According to r²SCAN+rVV10, tetrakis(dimethylamido)molybdenum adsorbed on a full inhibitor layer of bis(dimethylamino)dimethylsilane (bound by SiMe2(NMe2)2 → SiC6H17N2* + ½ H2; 2.0 per nm²), less one molecule per cell, on Mo (110), bare (1.54 nm² supercell) (remark: the inhibitors move aside, over an unknown barrier) has a nearest-neighbor distance from the molecule's N to surface Mo of 2.22 Å, a min. d(Mo···Mo) between adsorbate and surface of 2.55 Å, a z-position of the precursor Mo relative to the top heavy atom of the undisturbed layer of -2.3 Å and a net Bader charge of the adsorbed molecule of -0.86 e.